DFT results

DFT-r2SCAN predicts that NiPtGa in Pnma has a resistivity times mean free path along worst axis of 29.7 ×10⁻¹⁶ Ω m².

r²SCAN+rVV10 gives orthorhombic intermetallic Ba2Zn3Bi4 in #64 a resistivity times mean free path along worst axis of 131 ×10⁻¹⁶ Ω m².

DFT-r2SCAN predicts that CaAu10In in Pmmm has a resistivity times mean free path along worst axis of 23.3 ×10⁻¹⁶ Ω m².

DFT-r2SCAN gives orthorhombic intermetallic Pd3GaSn2 in #63 a resistivity times mean free path along worst axis of 13.7 ×10⁻¹⁶ Ω m².